Formula, Case, Functional, Remark, (2+/0) CTL below the CBM [eV], E_C − ε(+2/0) after any downhill hop in each charge state [eV]
V_O–2H complex in amorphous InGaZnO4 (quench rate 3 K/ps), "per-site values, averaged", HISS, a learned potential made the glass; not checked against measurements, -0.11, -0.07